Calculations on the 237Np nuclear gamma resonance (NGR) spectrum of NaCl-type NpP with DFT-r2SCAN yield an isomer shift against NpAl2 (Np) of 12 mm/s.
With DFT-r2SCAN, we obtain for the 237Np nuclear gamma resonance (NGR) spectrum of trigonal BaCoNpO6 (space group P312, no. 149) an isomer shift against NpAl2 (Np) of -80 mm/s.
With DFT-r2SCAN, we obtain for the 237Np nuclear gamma resonance (NGR) spectrum of tetragonal CsNpF8 (space group P4/nmm, no. 129) an isomer shift against NpAl2 (Np) of -79 mm/s, a quadrupole coupling (Np) of 133.06 mm/s, a field gradient Vzz (Np) of 68.0 ×10²¹ V/m² and a field gradient's asymmetry (Np) of 0.00.
With DFT-r2SCAN, we obtain for the 237Np nuclear gamma resonance (NGR) spectrum of rhombohedral Cs2NpTa3O12 (space group R-3m, no. 166) an isomer shift against NpAl2 (Np) of -83 mm/s, a quadrupole coupling (Np) of 5.01 mm/s, a field gradient Vzz (Np) of 2.56 ×10²¹ V/m² and a field gradient's asymmetry (Np) of 0.00.
With r²SCAN+rVV10, we obtain for the 237Np Mössbauer spectrum of Cs2MnNp2Se6 (space group C2/m) an isomer shift against NpAl2 (Np) of 1 mm/s.
Calculations on the 237Np nuclear gamma resonance (NGR) spectrum of monoclinic CuNpCl6 (space group C2/m, no. 12) with r²SCAN+rVV10 yield an isomer shift against NpAl2 (Np) of -5 mm/s.
With r²SCAN+rVV10, we obtain for the 237Np Mössbauer spectrum of CsPdNpSe3 (space group Cmcm) an isomer shift against NpAl2 (Np) of 3 mm/s.
With DFT-r2SCAN, we obtain for the 237Np nuclear gamma resonance (NGR) spectrum of orthorhombic Cs2InNpBr6 (space group Pmmn, no. 59) an isomer shift against NpAl2 (Np) of 28 mm/s.
With DFT-r2SCAN, we obtain for the 237Np Mössbauer spectrum of Na2AuNpO6 (space group C2/m) an isomer shift against NpAl2 (Np) of -79 mm/s.
Calculations on the 237Np nuclear gamma resonance (NGR) spectrum of tetragonal TlGaNpBr6 (space group P42nm, no. 102) with DFT-r2SCAN yield an isomer shift against NpAl2 (Np) of 0.00 mm/s.
Calculations on the 237Np nuclear gamma resonance (NGR) spectrum of cubic K4AgNp3O12 (space group Im-3m, no. 229) with DFT-r2SCAN yield an isomer shift against NpAl2 (Np) of -61 mm/s.
With r²SCAN+rVV10, we obtain for the 237Np Mössbauer spectrum of LiNp2Cl11 (space group Ibam) an isomer shift against NpAl2 (Np) of -26 mm/s.